Computed values

ordered MnSe₀.₅Te₀.₅ (space group P2/m, No. 10) (-1.5% uniaxial strain along [001]) was studied in r2SCAN, where its cell volume per atom equals 22.3 Å3/atom.